Computed values

Crystal, Space group, Functional, net spin moment [μ_B/atom]
CsCu₂AsO₄, I4̄2d, r2SCAN+U, 0.0